Simulation summary

| Formula | Space group | Case | Method | Remark | Result |
|---|---|---|---|---|---|
| NiSi (nickel monosilicide) | Pnma | unsupported (100) film with a thickness of 0.77 nm, made, 12 atomic layers thick, terminated on each side by Si 0.87 Å above the next Ni plane before relaxation, ordered top-side H adsorption at 5.4×10¹⁴ atoms/cm², [001] transport at 300 K | PBEsol on rescaled r2SCAN geometries | not checked against measurements | ballistic electrical conductance per unit width with a rigid -0.2 eV shift of the Fermi level 3.59 G₀/nm; ballistic electrical conductance per unit width with a rigid -0.1 eV shift of the Fermi level 3.75 G₀/nm; ballistic electrical conductance per unit width with a rigid +0.1 eV shift of the Fermi level 4.21 G₀/nm; ballistic electrical conductance per unit width with a rigid +0.2 eV shift of the Fermi level 2.93 G₀/nm |
| RuAl (ruthenium aluminide) | Pm3̄m | unsupported (111) film with a thickness of 1.12 nm, made, 13 atomic layers, Al-terminated on both sides, ordered H adlayer of 6.5 atoms/nm² on the top surface, T = 300 K, transport along [12̄1] | r2SCAN meta-GGA | not checked against measurements | ballistic electrical conductance per unit width with a rigid -0.2 eV shift of the Fermi level 12.5 G₀/nm; ballistic electrical conductance per unit width with a rigid -0.1 eV shift of the Fermi level 12.1 G₀/nm; ballistic electrical conductance per unit width with a rigid +0.1 eV shift of the Fermi level 10.4 G₀/nm; ballistic electrical conductance per unit width with a rigid +0.2 eV shift of the Fermi level 9.30 G₀/nm |
| AlIr | Pm3̄m | unsupported (100) film with a thickness of 1.05 nm, made, 7 atomic planes, both outermost planes Al, [011] transport at 300 K | PBEsol + non-self-consistent spin-orbit coupling on rescaled r2SCAN geometries | not checked against measurements; run without spin, though it may be magnetic | ballistic electrical conductance per unit width with a rigid -0.2 eV shift of the Fermi level 5.41 G₀/nm; ballistic electrical conductance per unit width with a rigid -0.1 eV shift of the Fermi level 6.77 G₀/nm; ballistic electrical conductance per unit width with a rigid +0.1 eV shift of the Fermi level 8.08 G₀/nm; ballistic electrical conductance per unit width with a rigid +0.2 eV shift of the Fermi level 8.12 G₀/nm |
| Ir (iridium) | Fm3̄m | unsupported (111) film with a thickness of 0.67 nm, made, thickness: 3 atomic layers, top-side adsorbate: ordered Cl at 7.8 atoms/nm², temperature: 300 K, transport direction: [101̄] | r2SCAN meta-GGA | not checked against measurements; the adsorbed atoms are so close that they probably repel and overlap | ballistic electrical conductance per unit width with a rigid -0.2 eV shift of the Fermi level 13.5 G₀/nm; ballistic electrical conductance per unit width with a rigid -0.1 eV shift of the Fermi level 13.3 G₀/nm; ballistic electrical conductance per unit width with a rigid +0.1 eV shift of the Fermi level 13.5 G₀/nm; ballistic electrical conductance per unit width with a rigid +0.2 eV shift of the Fermi level 13.8 G₀/nm |
| MoSi₂ (molybdenum disilicide) | I4/mmm | unsupported (001) film with a thickness of 1.17 nm, made, 9 atomic layers thick, terminated on each side by Si 1.29 Å above the next Mo plane before relaxation, current in the [010] direction at 300 K | r2SCAN meta-GGA | not checked against measurements | ballistic electrical conductance per unit width with a rigid -0.2 eV shift of the Fermi level 6.17 G₀/nm; ballistic electrical conductance per unit width with a rigid -0.1 eV shift of the Fermi level 3.45 G₀/nm; ballistic electrical conductance per unit width with a rigid +0.1 eV shift of the Fermi level 4.29 G₀/nm; ballistic electrical conductance per unit width with a rigid +0.2 eV shift of the Fermi level 4.77 G₀/nm |
| RhAl | Pm-3m | free-standing 0.63 nm thick (110) film, 3 atomic layers, with 8 O atoms/nm² adsorbed in an ordered layer on the top face, 300 K, current along [001] | PBEsol on rescaled r2SCAN geometries | not checked against measurements | ballistic electrical conductance per unit width with a rigid -0.2 eV shift of the Fermi level 6.43 G₀/nm; ballistic electrical conductance per unit width with a rigid -0.1 eV shift of the Fermi level 5.79 G₀/nm; ballistic electrical conductance per unit width with a rigid +0.1 eV shift of the Fermi level 5.87 G₀/nm; ballistic electrical conductance per unit width with a rigid +0.2 eV shift of the Fermi level 6.06 G₀/nm |
| Cu (copper) | Fm3̄m | unsupported (111) film with a thickness of 0.41 nm, made, [12̄1] transport, 2 ML slab, 300 K | r2SCAN meta-GGA | not checked against measurements | ballistic electrical conductance per unit width with a rigid -0.2 eV shift of the Fermi level 5.95 G₀/nm; ballistic electrical conductance per unit width with a rigid -0.1 eV shift of the Fermi level 6.36 G₀/nm; ballistic electrical conductance per unit width with a rigid +0.1 eV shift of the Fermi level 6.61 G₀/nm; ballistic electrical conductance per unit width with a rigid +0.2 eV shift of the Fermi level 6.84 G₀/nm |
| CoSi₂ (cobalt disilicide) | Fm3̄m | unsupported (111) film with a thickness of 2.97 nm, made, 29-layer slab, Si-terminated on both sides, outermost Si–Si interlayer spacing 1.53 Å before relaxation, transport along [12̄1] at 300 K | RPBE on rescaled r2SCAN geometries | not checked against measurements | G_ball/W 28.3 G₀/nm; area-normalized ballistic conductance 0.729 ×10¹⁵ S/m²; (G_bal/A)/(G_bal/A)_bulk 0.914; relative conductivity σ/σ_bulk (constant-τ approximation, same τ for both) 0.737 |
| TiSi₂ (titanium disilicide) | Fddd | unsupported (001) film with a thickness of 1.07 nm, made, a < b < c setting, 5 atomic layers thick, ordered F adlayer on the top surface at 5.1 atoms/nm², T = 300 K, transport along [11̄0] | PBEsol on rescaled r2SCAN geometries | not checked against measurements | G_ball/W 4.41 G₀/nm; area-normalized ballistic conductance 0.322 ×10¹⁵ S/m²; (G_bal/A)/(G_bal/A)_bulk 0.516; relative conductivity σ/σ_bulk (constant-τ approximation, same τ for both) 0.336 |
| Co (cobalt) | P6₃/mmc | unsupported (0001) film with a thickness of 0.4 nm, made, [11̄00] transport, 2 ML slab, 300 K | DFT (PBEsol) | not checked against measurements | ballistic electrical conductance per unit width with a rigid -0.2 eV shift of the Fermi level 7.14 G₀/nm; ballistic electrical conductance per unit width with a rigid -0.1 eV shift of the Fermi level 6.92 G₀/nm; ballistic electrical conductance per unit width with a rigid +0.1 eV shift of the Fermi level 6.28 G₀/nm; ballistic electrical conductance per unit width with a rigid +0.2 eV shift of the Fermi level 6.03 G₀/nm |
| WSi₂ (tungsten disilicide) | I4/mmm | unsupported (101) film with a thickness of 1.19 nm, made, 12 atomic layers thick, terminated on each side by Si 0.99 Å above the next W plane before relaxation, current in the [010] direction at 300 K | RPBE on rescaled r2SCAN geometries | not checked against measurements | ballistic electrical conductance per unit width with a rigid -0.2 eV shift of the Fermi level 9.23 G₀/nm; ballistic electrical conductance per unit width with a rigid -0.1 eV shift of the Fermi level 8.34 G₀/nm; ballistic electrical conductance per unit width with a rigid +0.1 eV shift of the Fermi level 6.71 G₀/nm; ballistic electrical conductance per unit width with a rigid +0.2 eV shift of the Fermi level 5.20 G₀/nm |
| Mo (molybdenum) | Im3̄m | unsupported (100) film with a thickness of 0.63 nm, made, [011] transport, 4 ML slab, 300 K | PBEsol + non-self-consistent spin-orbit coupling on rescaled r2SCAN geometries | not checked against measurements; functionals differ widely on its moments | G_ball/W 9.83 G₀/nm; area-normalized ballistic conductance 1.22 ×10¹⁵ S/m²; (G_bal/A)/(G_bal/A)_bulk 0.995; relative conductivity σ/σ_bulk (constant-τ approximation, same τ for both) 0.505 |